rev-vdW-DF2 on r²SCAN+rVV10 geometries gives one Li atom on free-standing monolayer 1H-MoS2 with one S vacancy in the upper face, at 4% biaxial tension (remark: the same calculation in r2SCAN+rVV10 missed its lab check) an E_ads at the most favorable site, referenced to the isolated atom, positive for binding of 2.70 eV, an energy at the penetration transition state, referenced to the free atom of 0.99 eV, a ΔE_min (ref. adatom on pristine sheet) of -0.39 eV and a relative energy of the pass-through transition state (zero: adatom on pristine sheet) of 3.30 eV.